First-principles data

orthorhombic intermetallic Ti4PtZn3 (space group No. 51) was studied in r2SCAN meta-GGA, where its electrons per atom (filled shells, Ti 3d) equals 3.1, its band centre from the Fermi level (filled shells, Ti 3d) equals -1.66 eV, its electrons per atom (filled shells, Pt 5d) equals 8.9, its band centre from the Fermi level (filled shells, Pt 5d) equals -4.07 eV, its electrons per atom (filled shells, Zn 3d) equals 9.9 and its band centre from the Fermi level (filled shells, Zn 3d) equals -7.37 eV.

rhombohedral lithium lead iridium oxide (Li2PbIrO6) (space group No. 146) was studied in HSE06 hybrid DFT, where its computed least direct gap equals 1.39 eV.

Within r²SCAN + spin-orbit coupling, In2SiO5 (space group Pnnm) is found to have a valence spin splitting of 0.00 meV, a valence spin splitting coefficient α of 0.00 eV Å, a conduction spin splitting of 0.00 meV and a conduction spin splitting coefficient α of 0.00 eV Å.

triclinic C19H16FN3O (space group No. 2) was studied in r²SCAN + spin-orbit coupling, where its valence spin splitting equals 0.00 meV, its valence spin splitting coefficient α equals 0.00 eV Å, its conduction spin splitting equals 0.00 meV and its conduction spin splitting coefficient α equals 0.00 eV Å.

Within r²SCAN+rVV10, triclinic C20H12Br2N2 (space group No. 2) is found to have a mean Bader basin volume (C) of 10.5 Å³, a mean Bader basin volume (H) of 6.7 Å³, a mean Bader basin volume (N) of 16.2 Å³ and a mean Bader basin volume (Br) of 35.8 Å³.

K3As2Br9 (space group P-3m1) was studied in HSE06 hybrid DFT, where its computed least direct gap equals 2.41 eV and its computed band gap with spin-orbit coupling equals 2.37 eV.

Within r2SCAN meta-GGA, the 121Sb Mössbauer effect in monoclinic Rb5SbO5 (space group No. 15) is found to have an isomer shift against InSb (Sb) of 6.58 mm/s, a quadrupole coupling (Sb) of 1.47 mm/s, a field gradient Vzz (Sb) of -3.36 ×10²¹ V/m² and a field gradient's asymmetry (Sb) of 0.65.

tetragonal intermetallic Ba2AgAu3Sn4 (space group No. 115) was studied in r2SCAN meta-GGA, where its mean Bader basin volume (Ba) equals 27.2 Å³, its mean Bader basin volume (Ag) equals 23.2 Å³, its mean Bader basin volume (Au) equals 28.4 Å³ and its mean Bader basin volume (Sn) equals 25.1 Å³.

tetragonal intermetallic MgCo4Sn6 (space group No. 121) was studied in r2SCAN meta-GGA, where its plasma frequency equals 2.79 eV, its rms Fermi velocity equals 3.57 ×10⁵ m/s, its resistivity times mean free path equals 25.0 ×10⁻¹⁶ Ω m², its lowest plasma frequency equals 2.24 eV, its highest plasma frequency equals 3.03 eV and its resistivity times mean free path along best axis equals 21.8 ×10⁻¹⁶ Ω m².

hexagonal intermetallic CaRh3Sn2 (space group No. 183) was studied in r2SCAN meta-GGA, where its field gradient Vzz (Sn) equals -19.0 ×10²¹ V/m² and its field gradient's asymmetry (Sn) equals 0.00.

Within r2SCAN meta-GGA, Ga4Al2Sn (space group P-1) is found to have an electrons per atom (filled shells, Sn 5s) of 1.5, a band centre from the Fermi level (filled shells, Sn 5s) of -6.18 eV, an electrons per atom (filled shells, Sn 5p) of 2.1 and a band centre from the Fermi level (filled shells, Sn 5p) of -3.43 eV.

tetragonal intermetallic SrRh4Zn8 (space group No. 139) was studied in r2SCAN meta-GGA, where its volume equals 15.8 Å³/atom.

Within r2SCAN meta-GGA, the 57Fe Mössbauer effect in orthorhombic strontium iron americium oxide (SrFe2AmO6) (space group No. 31) is found to have a spin moment in atomic sphere (Fe) of 3.72 μB.

Y2CoF8 (space group C2/m) was studied in r²SCAN+U, where its electron density of states mass equals 11 m_e, its effective density of conduction states at 300 K equals 8.7e+20 per cm³, its distance to the next conduction band of its spin equals 1.03 eV, its distance to the conduction bottom of the other spin equals 1.54 eV, its hole density of states mass equals 22 m_e and its effective density of valence states at 300 K equals 2.5e+21 per cm³.

Within r2SCAN meta-GGA, hexagonal titanium vanadium boride (Ti2VB6) (space group No. 191) is found to have a nearest neighbours (B–B) of 1.73 Å, a nearest neighbours (V–B) of 2.34 Å and a nearest neighbours (Ti–B) of 2.35 Å.

monoclinic sodium gold tin telluride (NaAuSnTe2) (space group No. 13) was studied in r²SCAN+rVV10, where its formation energy equals -0.43 eV/atom.

Within r2SCAN meta-GGA, tetragonal thallium gadolinium copper fluoride (TlGdCu2F8) (space group No. 97) is found to have a net magnetic moment of 0.75 μB/atom.

Within r2SCAN meta-GGA, monoclinic intermetallic YSc2Fe (space group No. 11) is found to have a mean Bader basin volume (Y) of 20.5 Å³, a mean Bader basin volume (Sc) of 17.7 Å³ and a mean Bader basin volume (Fe) of 36.7 Å³.

orthorhombic sodium copper nickel fluoride (NaCuNi2F8) (space group No. 65) was studied in r²SCAN+U, where its energy above hull equals 20 meV/atom and its density equals 4.34 g/cm³.

The 193Ir Mössbauer effect in orthorhombic intermetallic Zr2Rh3Ir3 (space group No. 47) was studied in r2SCAN meta-GGA, where its mean isomer shift against Ir metal equals 0.88 mm/s.

Within r²SCAN+rVV10, tetragonal francium magnesium antimonide (FrMgSb) (space group No. 129) is found to have an energy above hull of 0.0 meV/atom, a density of 5.55 g/cm³ and a formation energy with spin-orbit coupling of -0.719 eV/atom.

rhombohedral MgSbF6 (space group No. 148) was studied in r²SCAN shifted to the HSE06 gap, where its refractive index at long wavelengths equals 1.71, its electronic permittivity equals 2.92, its refractive index at 589 nm equals 0.96, its birefringence at long wavelengths equals 0.144, its birefringence at 589 nm equals 0.821 and its onset of direct absorption at 1 per μm equals 1.70 eV.

Tl6SCl4 (space group P4/mnc) was studied in r²SCAN+rVV10, where its mean Bader charge (Tl) equals 0.64 e, its mean Bader charge (S) equals -0.96 e and its mean Bader charge (Cl) equals -0.73 e.

hexagonal Sc3Ru3SiSb2 (space group No. 189) was studied in r2SCAN meta-GGA, where its formation energy equals -0.89 eV/atom.